DFT results

r2SCAN+SOC predicts that BaB2SnO6 [R-3] (-0.5% biaxial strain in the (0001) plane) has a total energy per atom referenced to zero strain of 0.388 meV/atom and an average in-plane stress (σ_xx + σ_yy)/2 (tensile > 0) of -0.963 GPa.
PBEsol gives InGa4PAs4 [R3m] (+1.5% biaxial strain in the (0001) plane, other dimensions held) a total energy per atom referenced to zero strain of 5.162 meV/atom and an average in-plane stress (σ_xx + σ_yy)/2 (tensile > 0) of 2.296 GPa.
SevenNet-0 (machine-learned potential) gives NaInSnF6 [P312] (+0.5% biaxial strain in the (0001) plane) a total energy per atom referenced to zero strain of 0.133 meV/atom and an average in-plane stress (σ_xx + σ_yy)/2 (tensile > 0) of 0.228 GPa.
r²SCAN gives In3GaSbAs3 [Amm2] (+1.2% biaxial strain in the (100) plane) a total energy per atom referenced to zero strain of 2.680 meV/atom and an average in-plane stress (σ_xx + σ_yy)/2 (tensile > 0) of 1.248 GPa.